Relaxed structures from a DFT study of these cases:
- bulk wurtzite ZnO; stress-free
- bulk hcp Hf; stress-free
- a shorted capacitor of wurtzite ZnO (0001) between Hf(0001) electrodes; 8 cation planes thick, hcp Hf strained to fit the film, single domain

They can include metastable forms, forms that only their symmetry keeps from distorting, and reference structures, such as a clean host or a free molecule. Many lattices were held, and may come from another functional. Learned potentials proposed many of the starting structures, and made any amorphous part.

A periodic stack of film and electrode (4 Hf, 8 O and 8 Zn atoms), relaxed in r2SCAN+rVV10 with its third lattice vector free:
20
Lattice="3.2273 0 0 -1.6136 2.7949 0 0.1045 -1.7921 32.5166" pbc="T T T"
O -0.023 -0.009 1.823
Zn 1.591 0.921 2.445
O 1.597 0.937 4.416
Zn -0.016 0.007 5.05
O -0.008 0.011 7.021
Zn 1.605 0.942 7.655
O 1.612 0.958 9.626
Zn -0.001 0.027 10.257
O -0.003 0.019 12.228
Zn 1.611 0.951 12.859
O 1.6 0.94 14.825
Zn -0.014 0.007 15.565
Zn 1.639 -0.896 17.516
O 1.602 -0.914 19.524
Hf -0.014 -0.002 20.644
Hf 1.605 0.923 23.126
Hf -0.005 0.006 25.637
Hf 1.655 0.986 28.272
O 1.671 -0.863 29.134
Zn 1.692 0.995 32.343
